Ga4AgSr2Ge3 (#21), substitutional Al impurity at the Ge site (4-fold site), 1-in-9 replacement by r2SCAN -> lattice constant a 6.417 Å, lattice constant b 6.482 Å, lattice constant c 10.41 Å, mean distance from the doped site to its 4 nearest neighbours 2.621 Å, change in volume per atom -0.428 %
ordered ScP0.5As0.5 (#194) by r2SCAN -> lattice constant a 3.809 Å, lattice constant c 12.73 Å, density 4.065 g/cm³, mean distance to the nearest neighbour 2.691 Å, shortest distance between two atoms 2.666 Å
iridium oxide (#136), substitutional Pb impurity at the Ir site, 1-in-8 replacement by r2SCAN -> lattice constant a 4.544 Å, lattice constant c 3.202 Å, mean distance from the doped site to its 6 nearest neighbours 2.123 Å, change in volume per atom 3.825 %
Co2Pt4Ni3 (C2/m) by r2SCAN -> lattice constant a 13.63 Å, lattice constant b 2.677 Å, lattice constant c 7.159 Å, density 15.19 g/cm³, mean distance to the nearest neighbour 2.522 Å, β of the conventional cell 115.9 °